Calculated properties

At the RPBE at r2SCAN's lattice level, the fluorine-hydrogen pair (F_O–Hᵢ) in cubic scandium(III) oxide (charge state 0, C1 symmetry) shows a length of the shortest H–Sc bond at the defect center in a supercell of 80 lattice sites with single-k-point sampling of 1.963 angstrom and a mean F–Sc distance over 2 neighbors of the defect F atom in a 80-site cell with one k-point of 2.196 angstrom.